At the r²SCAN+rVV10 level, MoK2O4 (No. 227) shows a ρ_calc of 3.31 g cm⁻³ and an atomisation energy per atom of 5.01 eV atom⁻¹. In experiments on MoK2O4 (monoclinic, C2/m), the density is 3.105 g/cm³ (X-ray powder diffraction).
According to r²SCAN, Al8Au3 (No. 65) has a ρ_calc of 6.83 g cm⁻³, an E_hull (compound itself excluded from the hull) of 74 meV atom⁻¹, an atomisation energy per atom of 3.87 eV atom⁻¹ and a DOS at the Fermi level of 0.29 per eV per atom.
At the r²SCAN+U+rVV10 level, TlFe(CO3)(SeO3) (R3) shows a ρ_calc of 5.00 g cm⁻³ and an E_hull (compound itself excluded from the hull) of 42 meV atom⁻¹.
According to r²SCAN, PtNi6Ge (No. 225) has a ρ_calc of 11.17 g cm⁻³, an E_hull (compound itself excluded from the hull) of 20 meV atom⁻¹, an atomisation energy per atom of 4.81 eV atom⁻¹ and a DOS at the Fermi level of 0.65 per eV per atom.
At the r²SCAN level, Li4CaO (P3m1) shows a ρ_calc of 1.16 g cm⁻³, an E_hull (compound itself excluded from the hull) of 74 meV atom⁻¹, an atomisation energy per atom of 2.87 eV atom⁻¹ and a DOS at the Fermi level of 0.33 per eV per atom.
At the SCAN level, Bi8Sr7O24 (No. 1) shows a ρ_calc of 7.32 g cm⁻³ and a DOS at the Fermi level of 0.04 per eV per atom.
At the r²SCAN level, PdGe2 (No. 225) shows a ρ_calc of 7.69 g cm⁻³, an E_hull (compound itself excluded from the hull) of 148 meV atom⁻¹, an atomisation energy per atom of 4.08 eV atom⁻¹ and a DOS at the Fermi level of 0.34 per eV per atom.
At the r²SCAN+rVV10 level, Ca2NiCl2 (P-3m1) shows a ρ_calc of 2.76 g cm⁻³ and an atomisation energy per atom of 3.79 eV atom⁻¹.
At the r²SCAN level, BeCu4Y (No. 187) shows a ρ_calc of 6.95 g cm⁻³, an atomisation energy per atom of 4.08 eV atom⁻¹ and a DOS at the Fermi level of 0.569 per eV per atom.
At the r²SCAN+rVV10 level, Sc2Ge3Te (Cmcm) shows a ρ_calc of 6.00 g cm⁻³, an E_hull (compound itself excluded from the hull) of 61 meV atom⁻¹, an atomisation energy per atom of 4.60 eV atom⁻¹ and a DOS at the Fermi level of 0.38 per eV per atom.
According to r²SCAN+rVV10, Rh12InSb10Se13 (No. 143) has a ρ_calc of 8.40 g cm⁻³, an E_hull (compound itself excluded from the hull) of 27 meV atom⁻¹, an atomisation energy per atom of 4.38 eV atom⁻¹ and a DOS at the Fermi level of 0.19 per eV per atom.
At the r²SCAN level, In3Zn2HgLi3S9 (No. 8) shows a ρ_calc of 4.58 g cm⁻³, an E_hull (compound itself excluded from the hull) of 56 meV atom⁻¹ and an atomisation energy per atom of 3.26 eV atom⁻¹.
At the r²SCAN level, Ga4Zn4BaCs2Sb8O32 (No. 1) shows a ρ_calc of 6.12 g cm⁻³, an E_hull (compound itself excluded from the hull) of 53 meV atom⁻¹ and an atomisation energy per atom of 4.36 eV atom⁻¹.
According to r²SCAN, Tl2Zr7C6 (No. 166) has a ρ_calc of 8.11 g cm⁻³, an atomisation energy per atom of 6.82 eV atom⁻¹ and a DOS at the Fermi level of 0.254 per eV per atom.
At the r²SCAN+rVV10 level, In23MoAs8Te24 (Cm) shows a ρ_calc of 5.74 g cm⁻³, an E_hull (compound itself excluded from the hull) of 66 meV atom⁻¹ and an atomisation energy per atom of 3.04 eV atom⁻¹.
At the r²SCAN level, RhLa (No. 63) shows a ρ_calc of 8.51 g cm⁻³, an E_hull (compound itself excluded from the hull) of 44 meV atom⁻¹, an atomisation energy per atom of 5.45 eV atom⁻¹ and a DOS at the Fermi level of 0.34 per eV per atom.